Calculated properties

compound & symmetry & case & theory & calculated band gap [eV] \\
\hline
CuAg$_{2}$AsS$_{4}$ & C2 & - & HSEsol & 1.30 \\
ZrAuAl2 & Cmcm & - & rMS-RPBEl & 0.00 \\
intermetallic CrAg$_{8}$(0 0 1) & I4/mmm & 8.1 Å film & DFT-HSE06 & 0.00 \\
intermetallic LaYGa$_{2}$Al$_{2}$ & P-3m1 & - & DFT (LDA) & 0.00 \\
intermetallic Y$_{2}$CuAl$_{3}$ & P6$_{3}$/mmc & - & DFT-HSE06 & 0.00 \\
In3AlN3P & Cm & - & DFT-r2SCAN & 0.58 \\
zirconium titanium germanide Zr$_{2}$Ti$_{3}$Ge$_{4}$ & P2$_{1}$/c & (0 1 0) surface, 3.4 Å film & DFT-HSE06 & 0.00 \\
In4GeS3 & Pmmn & - & HISS & 0.00 \\
hafnium chromium silicide HfCrSi & Pnma & (1 0 0) surface, 13.3 Å film & vdW-DF2 & 0.00 \\
nickel germanide Ni$_{5}$Ge & Cmmm & (0 1 0) surface, 15.5 Å film & DFT-HSE06 & 0.00 \\
intermetallic MoAl & - & (100) film, about 8 Å thick & DFT-HSE06 & 0.00 \\
W2Mo & I4/mmm & (110) surface, 11.1 Å film & HSE03 & 0.00 \\
Ag$_2$CuSe$_4$Sn & No. 121 & (100) surface plane, 11.4-Å-thick slab & DFT (LDA) & 0.00 \\
AgGaP$_{2}$Se$_{5}$S & P1 & - & rev-vdW-DF2 & 0.42 \\
Ca$_{2}$Sn$_{2}$AsP(1 1 0) & P4mm & 8.9 Å film & DFT-HSE06 & 0.00 \\
Ge$_{5}$Si(1 0 0) & C2/m & 11.9 Å film, hydrogen-capped & HSEsol & 1.50 \\